Simulation summary

When the Si$_{\mathrm{Hf}}$-Sn$_{\mathrm{Hf}}$ complex in monoclinic HfO$_2$ in P2$_1$/c (q = -2, point group C1) is calculated with r2SCAN (remark: the structure may be metastable in r2SCAN), the interatomic distance d_Si–O from the defect Si, averaged over 3 adjacent O atoms is 1.650 angstrom and the net μ$_{spin}$ is 0 Bohr magnetons. When the band of the Ge-H stretch of GeH bonded to three Si (one mode per cell) at the reacting site before the step Cl* + H* → HCl(g) (at neighbouring atoms of two dimers in one row (Si-Cl and Ge-H)) on (2×1)-reconstructed Si(001) with all other surface sites left bare (2.4 nm² per periodic cell) is calculated with r2SCAN+rVV10, the mean bond distance of the stretching bonds is 1.534 angstrom and the Cartesian force constant of the bonded pair projected onto the bond axis is 15.5 eV/Å². We ran ωB97M-V//r2SCAN+rVV10 on MoCl$_5$ adsorbed at the a-SiO$_2$ surface with an F density of 4.1 per nm² (undissociated, 0.69 molecules/nm²) (remark: not checked against measurements; one small patch, and a learned potential made the glass; the surface is metastable, as it has a lower form) and found that its E$_{ad}$ (negative values indicate attraction to the surface) is -0.79 eV. When a parallel bilayer of H-MoTe2 in AbA BcB stacking (at +2% biaxial strain, sites lettered from the bottom, anions in capitals) is calculated with LDA (remark: not checked against measurements), the VB edge position relative to E$_{vac}$ on the upper side is -4.912 eV and the conduction band minimum relative to the top vacuum level is -4.231 eV. When an inhibitor layer of acetic acid (bound by AcOH + OH* → C2H3O2* + H2O) on hydroxylated m-ZrO$_2$(-111) surface (4.5 bridging OH/nm²) (in-plane cell area 1.33 nm²) is calculated with optB88-vdW//r2SCAN+rVV10 (remark: r2SCAN+rVV10 missed its lab check on layers' densities and losses), the reaction energy per added molecule from 0 to 0.8 per nm² is -1.07 eV, the reaction energy per added molecule from 0.8 to 1.5 per nm² is -1.10 eV, the reaction energy per added molecule from 1.5 to 2.3 per nm² is -1.11 eV, the reaction energy per added molecule from 2.3 to 3 per nm² is -0.52 eV, the reaction energy per added molecule from 3 to 3.8 per nm² is -0.81 eV and the reaction energy per added molecule from 3.8 to 4.5 per nm² is -0.29 eV. When the Si adatom on Ru/Si-terminated Pnma Ru2Si(100) (unreconstructed surface, lowest-energy termination) is calculated with PBEsol (remark: not checked against measurements; this ideal face wouldn't be stable in equilibrium), the effective formation energy (stoichiometric bulk reference, 300 °C) is -0.44 eV. We ran LAK on r2SCAN geometries on an O atom (bonded to 1 Ga and 2 Zn; 3.23 Å from the defect) at an O vacancy holding one H (charge -1; as H on metal; the missing O was bonded to 1 In and 3 Zn; nearest metals Zn at 1.6 Å, Zn at 1.8 Å, In at 2.0 Å, Zn at 2.1 Å and Zn at 3.5 Å) in amorphous indium gallium zinc oxide with an atomic ratio of In:Ga:Zn = 1:1:4 (remark: such values missed their lab check; a learned potential made the glass; it may ionize in a larger cell; metals trap two of the electrons, and in HSE06 such forms are almost never as stable as charge +1) and found that its ¹⁷O C_Q is 4.73 MHz. We ran optB88-vdW//rev-vdW-DF2 on the reaction AlH(CH3)Br* → Al(CH3)Br* + H* on Al-terminated Al3Ti(110) (remark: the same calculation in rev-vdW-DF2 missed its lab check) and found that its barrier height from the adsorbed reactant to the transition state is 0.21 eV and its TS energy vs. gas-phase reactant is -1.60 eV. We ran r2SCAN on an O atom (bonded to 3 In at 2.08 to 2.19 Å) in a-In$_2$O$_3$ (no defects, quench #3) (remark: such values missed their lab check; a learned potential made the glass) and found that its ¹⁷O C_Q is 4.24 MHz and its electric field gradient asymmetry parameter is 0.32. We ran harmonic transition-state theory on RPBE//rev-vdW-DF2 on the reaction Ni(dmap)2* + H* → Ni(dmap)* + Hdmap* on Si-terminated NiSi2(111) (Hdmap: 1-dimethylamino-2-propanol, dmap: 1-dimethylamino-2-propoxide) (remark: the path may rise further; only an estimate, as no saddle converged) and found that its log10(k$_f$/s⁻¹) at 200 °C, per site at unit coverages is -2.4, its log10(k$_f$/s⁻¹) at 300 °C, per site at unit coverages is 0.2, its log10(k$_f$/s⁻¹) at 400 °C, per site at unit coverages is 2.0 and its log₁₀(k_−1/s⁻¹), reverse step, per site with θ = 1 for each reacting adsorbate, T = 300 °C is -19.3. When the reaction Rh(acac)3(g) + 5 AlH(CH3)2(g) → RhAl(s) + 4 AlH2(CH3)(g) + 3 CH2CCHCCH(g) + 3 HCHO(g) + 3 CO(g) + 9 H2(g) (acac: acetylacetonate) is calculated with ωB97M(2) with measured sublimation enthalpies and rev-vdW-DF2's formation energy of the solid (remark: the same calculation in ωB97M-V missed its lab check), the reaction enthalpy at 298 K is 19.17 eV. We ran LDA on polar orthorhombic (Pca21) HfO$_2$ with Ga on 12.5% of the cation sites and Ta on 12.5% of the cation sites (fully relaxed Hf$_{24}$Ga$_4$Ta$_4$O$_{64}$ supercell, one special quasi-random structure) (remark: not checked against measurements; uncertain, as one strain is very soft) and found that its Hill average of the bulk modulus, K$_H$ is 201 GPa and its G$_{VRH}$ is 103 GPa. We ran a mean-field microkinetic model on RPBE//rev-vdW-DF2 (worse than guessing on published processes) on thermal ALD of TiAl on Al-terminated γ-TiAl(110) from Ti(N(CH3)2)3Cp, then Al(C2H5)3 (doses: 10 Pa for 2 s then 100 Pa for 10 s, with 5 s purges) (remark: this model missed its lab check; the model has no sink for the precursor's carbon, so any that stays limits growth; no growth of TiAl, with solid C favoured; that may be false, as this functional puts deposition too far uphill; the co-reactant alone keeps depositing its own metal; not yet steady) and found that its net number of Al atoms deposited per unit area per cycle at 400 °C is 0.22 atoms/nm² and its net number of Ti atoms deposited per unit area per cycle at 400 °C is 0.00 atoms/nm². We ran r2SCAN on Cl trapped at a vacancy of Ta in TaC in Fm-3m (Cl next to 5 Ta and 9 C, host C displaced off the lattice sites) and found that its QTAIM atomic charge q(Cl) is -0.79 e and its QTAIM atomic basin volume of Cl is 15.7 Å3. We ran transition-state theory on optB88-vdW//r2SCAN+rVV10 on the reaction O-H* + Ru(chd)(CO)3 → O-Ru(CO)3(chd·H)* (Ru(chd)(CO)3 = tricarbonyl(1,3-cyclohexadiene)ruthenium) on a-Al$_2$O$_3$ (7.2 OH/nm²) (1.11 nm² slab cell, gas phase at 10 Pa) (remark: r2SCAN+rVV10 missed its lab check on sticking probabilities; a lower path may exist; one patch of a glass that a learned potential made; the product can fall back, so it assumes a further step that takes 1 s; the slab has a lower form; with estimated vibrations) and found that its log10 of the site-normalised net rate (s⁻¹) at 150 °C, parallel reactions not considered is -14.1, its log10 of the site-normalised net rate (s⁻¹) at 250 °C, parallel reactions not considered is -14.1, its log10 of the site-normalised net rate (s⁻¹) at 350 °C, parallel reactions not considered is -14.1 and its log10 of the site-normalised net rate (s⁻¹) at 450 °C, parallel reactions not considered is -14.1. We ran r2SCAN+rVV10 on an isolated slab with 8 metal-atom layers built from bulk ferroelectric Pca21 Hf$_{0.5}$Zr$_{0.5}$O$_2$ in the (101) orientation (polar axis c, Hf and Zr in alternate planes, at +3% biaxial strain, with 1 × (OH⁻ added on the positive face and H⁺ added on the negative face) per 39 Å² cell) (remark: not checked against measurements) and found that its tension-positive in-plane stress of the strain-matched bulk in the direction of the 5.19 Å cell edge is 11.35 GPa, its in-plane stress perpendicular to the 5.19 Å cell edge in the bulk crystal at the same strain (tensile positive) is 6.68 GPa and its absolute value of the bulk shear stress τ$_{xy}$ at the film's strain (x along the 5.19 Å lattice vector, z along the film normal) is 0.04 GPa. We ran r2SCAN on an O atom (bonded to 3 In and 1 Zn; 2.93 Å from the defect) at interstitial H (charge -1; as a hydroxyl; nearest metals Zn at 2.6 Å, Ga at 2.7 Å, In at 2.7 Å, Zn at 2.8 Å and Ga at 2.8 Å) in a-InGaZnO$_4$ (remark: such values missed their lab check; a learned potential made the glass; metals trap two of the electrons, and in HSE06 such forms are almost never as stable as charge +1) and found that its ¹⁷O C_Q is 1.57 MHz and its electric field gradient asymmetry parameter is 0.66. When an O vacancy holding one H (charge 0; as H on metal; the missing O was bonded to 1 In and 3 Zn; nearest metals Zn at 1.9 Å, Zn at 2.2 Å, In at 2.2 Å, Zn at 2.4 Å and Zn at 3.2 Å) in amorphous indium gallium zinc oxide with an atomic ratio of In:Ga:Zn = 2:1:3 is calculated with HSE06 on r2SCAN geometries (remark: not checked against measurements; a learned potential made the glass; it may ionize in a larger cell; this form is never the stable one in HSE06), the root-mean-square width of the entire electron spin resonance spectrum arising from indium, gallium and hydrogen hyperfine interactions is 67.3 mT, the standard deviation σ of the entire In, Ga and H hyperfine pattern in ESR after removing the nucleus with the largest contribution is 18.7 mT and the spin participation number divided by the number of atoms in the cell (N ≈ 160) is 0.046. When the Ca–Kr pair (neutral atoms, isolated) (most stable electronic state found, E = 0 for the dissociated atoms) is calculated with scalar-relativistic ωB97M-V (remark: not checked against measurements), the potential energy of interaction with the atoms 2 Å apart is 4.857 eV, the potential energy of interaction with the atoms 2.2 Å apart is 2.549 eV, the potential energy of interaction with the atoms 2.4 Å apart is 1.401 eV, the potential energy of interaction with the atoms 2.6 Å apart is 0.825 eV, the potential energy of interaction with the atoms 2.8 Å apart is 0.519 eV and the potential energy of interaction with the atoms 3 Å apart is 0.339 eV. We ran HSE06 on r2SCAN geometries on 3C-SiC:Sn (F-43m, 1.56% of C sites, [Sn] = 7.6×10²⁰ cm⁻³) (periodic dopants in the neutral charge state, lattice vectors of the r2SCAN-relaxed undoped host, spin-orbit effects omitted) (remark: not checked against measurements; other states lie between the host-like edges) and found that its calculated gap between occupied and unoccupied bands of the doped supercell at the sampled k-points is 0.976 eV. When intermediate 1 for H$_3$PO$_4$-assisted Si-N hydrolysis of Si(NH$_2$)$_2$(OH)-NH$_2$ (Si3N4 cluster model) in water (3 further explicit waters, etchant at 1 mol/L, associative path; at this point: adduct) is calculated with B3LYP-D4/C-PCM, the r(Si–N_leaving) is 1.965 angstrom. When the reaction Pt(acac)* + H* → Pt* + Hacac* on PtSi(011) (Hacac: acetylacetone (enol), acac: acetylacetonate) is calculated with non-spin-polarized r2SCAN+rVV10//rev-vdW-DF2 (remark: the same calculation in rev-vdW-DF2 missed its lab check; these minima needn't be the lowest), the E$_a$ (forward, from the last local minimum before the TS) is 1.500 eV and the reverse barrier height measured from the first local minimum past the saddle point is 0.276 eV. We ran r2SCAN+rVV10//rev-vdW-DF2 on the surface reaction Rh(C$_2$H$_5$)F$_5$_ads → Rh(C$_2$H$_4$)F$_5$_ads + H_ads on single-crystal Rh(111) (remark: this method puts whole depositions too far uphill; the energy of spin polarization is rev-vdW-DF2's; the slab's lower magnetic state isn't used) and found that its reaction energy with each species adsorbed separately is -0.52 eV. We ran r2SCAN+rVV10 on the etch step *MoO + *O → MoO2(g) (the Mo is an adatom, and takes O from the terrace) on Mo(110) at a terrace loading of 0.9 O/nm² (1.12 nm² slab cell) (remark: other bonds change too) and found that its TS Bader partial charge on the reacting O atom is -1.16 e. When the C–Zr pair (neutral atoms, isolated) (most stable electronic state found, E = 0 for the dissociated atoms) is calculated with scalar-relativistic ωB97M-V (remark: not checked against measurements), the potential energy of interaction with the atoms 0.125 Å apart is 11120.5 eV, the potential energy of interaction with the atoms 0.15 Å apart is 8024.4 eV, the potential energy of interaction with the atoms 0.2 Å apart is 4683.2 eV, the potential energy of interaction with the atoms 0.25 Å apart is 3037.7 eV, the potential energy of interaction with the atoms 0.3 Å apart is 2034.4 eV and the potential energy of interaction with the atoms 0.35 Å apart is 1393.3 eV. When the reaction B-C + NH3 → B-NH2 + H-C of one molecule with one B-C bond in non-crystalline SiBCN with 8 atom % H (represented by Si$_{28}$B$_{24}$N$_{54}$C$_8$H$_{10}$) (at one 1.64 Å bond picked for a low transition state and for a low product, with the attacked B bonded to 1 N and 2 C, and the leaving C to 2 B and 2 Si at angles of 91°, 117° and 121° to the bond) is calculated with rev-vdW-DF2 on r2SCAN+rVV10 geometries (remark: the same calculation in r2SCAN+rVV10 missed its lab check on reaction energies; the glass is a bond-switching model; this glass's gap and easiest reactions may be those of defects), the reaction energy ΔE referenced to the isolated molecule and the bare glass, negative if favorable is -1.83 eV. We ran harmonic transition-state theory on r2SCAN+rVV10//rev-vdW-DF2 on CH$_3$C(CH)OH_ad → CH$_3$C(CH)O_ad + H_ad on RhSi(011) (MnP-type, Si-terminated, axes b < a < c) (remark: the same calculation in rev-vdW-DF2 missed its lab check on barriers) and found that its log10(k$_1$/s⁻¹), forward step, T = 200 °C is 8.8, its log10(k$_1$/s⁻¹), forward step, T = 300 °C is 9.4, its log10(k$_1$/s⁻¹), forward step, T = 400 °C is 9.8 and its log₁₀(k_−1/s⁻¹), reverse step, per site with θ = 1 for each reacting adsorbate, T = 300 °C is 0.9. When a Cd$_{\mathrm{Ge}}$ center in zinc-blende GeSi in F-43m is calculated with r2SCAN, the Bader charge of the Cd atom in charge state 0 is 0.02 e, the Bader charge of the Cd atom in charge state -1 is -0.05 e and the Bader charge of the Cd atom in charge state -2 is -0.12 e. When GaAs (F-43m) with a substitutional beryllium concentration of 1.4×10²¹ cm⁻³ (6.25% of the gallium sublattice) (periodic dopants in the neutral charge state, lattice vectors of the r2SCAN-relaxed undoped host, spin-orbit effects omitted) is calculated with HSE06 on r2SCAN geometries (remark: not checked against measurements), the depth of the Fermi level below the VBM is 0.353 eV and the E$_{CBM}$ − E$_F$ is 1.684 eV. When gaseous RuF2Cl (name: chlorodifluororuthenium) is calculated with ωB97X-D3(BJ), the vibrational zero-point energy is 0.140 eV. When the gas-phase reaction CH3CH(CH3)NCHCHNC(CH2)CH3 → CH3C(CH2)NCHCHNH + CH3CHCH2 is calculated with PBE0-D3(BJ) (remark: not checked against measurements), the Δ$_r$H(298 K) is 105.0 kJ/mol and the entropy change of the reaction at 298 K and 1 bar is 182 J/(mol K). When an Al dangling bond (backed by three N) (charge +1; 1.2 Å into the Al0.25Ga0.75N from the interface at the metal face (0001) of Al0.25Ga0.75N; nearest its centre are Al at 0.0 Å, N at 1.8 Å and N at 1.8 Å) in a stack of Si$_3$N$_4$/Al$_{0.25}$Ga$_{0.75}$N (polar faces) is calculated with PBEsol on HSE06 geometries (remark: atoms' shifts narrowly missed their lab check; one small model of the interface), the defect-induced initial-state ΔE$_B$(Al 2p) for one atom at a distance of 0.0 Å from the defect center is 1.44 eV, the initial-state ΔBE(N 1s) due to the defect (single atom, lower ΔBE of 2 site types 1.8 Å from defect center) is 0.50 eV, the average initial-state N 1s BE shift due to the defect for the 2 atoms in the higher-valued of 2 groups 1.8 Å from its center is 0.65 eV, the defect-induced initial-state ΔE$_B$(N 1s) for one atom at a distance of 2.5 Å from the defect center is 0.73 eV, the defect-induced initial-state ΔE$_B$(Al 2p) for one atom at a distance of 2.8 Å from the defect center is 0.52 eV and the initial-state ΔBE(Ga 2p) due to the defect (single atom, lower ΔBE of 2 site types 2.8 Å from defect center) is 0.50 eV.